Simulation summary

[AM05] corundum-type diindium trioxide, substitutional zirconium on the indium site (Zr_In), substituted fraction x = 1/12 (remark: doubtful: it includes the strain energy of another functional's geometry): substitution energy = -4.2 eV
[optB88-vdW] TaMo4 [I4/m], substitutional hafnium on the tantalum site (Hf_Ta), substituted fraction x = 1/5 (remark: doubtful: it includes the strain energy of another functional's geometry): substitution energy = 0.1 eV
[SevenNet-0 (machine-learned potential)] CrFeAl2 [P4/mmm], substitutional tungsten on the chromium site (W_Cr), substituted fraction x = 1/8: substitution energy = 0.0 eV
[rev-vdW-DF2] HfTiS4 [P3m1], substitutional vanadium on the titanium site, substituted fraction x = 1/4: substitution energy = 1.7 eV
[GGA-PBE] alpha-anhydrous cadmium sulfate, substitutional silver on the cadmium site (Ag_Cd), substituted fraction x = 1/4: substitution energy = 3.0 eV
[DFT-LDA] anti-NiAs-type niobium(III) nitride, substitutional carbon on the nitrogen site (C_N), substituted fraction x = 1/18 (remark: doubtful: it includes the strain energy of another functional's geometry): substitution energy = 2.1 eV
[r2SCAN+rVV10] VWN2 [Imm2], Mn substituting for V, 1 in 8 (remark: doubtful: it includes the strain energy of another functional's geometry): substitution energy = 1.2 eV
[GGA-PBEsol] SnSi3 [P-4m2], substitutional arsenic on the silicon site (As_Si) (next to 2 Si and 2 Sn), substituted fraction x = 1/24 (remark: doubtful: it includes the strain energy of another functional's geometry): substitution energy = 0.3 eV
[PET-MAD-S 1.6 (machine-learned potential)] SnSiGe2 [R3m], substitutional boron on the silicon site (B_Si), substituted fraction x = 1/7: substitution energy = 1.1 eV
[PBE+D3(BJ)] Al2SbAs [P-4m2], Si substituting for Al, 1 in 16: substitution energy = 1.6 eV
[RPBE] GeSi4 [R-3m], substitutional boron on the silicon site (B_Si) (site 3 of 4), substituted fraction x = 1/32 (remark: doubtful: it includes the strain energy of another functional's geometry): substitution energy = 1.0 eV
[GGA-PBE] Na2Cd3S4 [P-43m], Sr substituting for Na (site 2 of 2), 1 in 8 (remark: doubtful: it includes the strain energy of another functional's geometry): substitution energy = -1.1 eV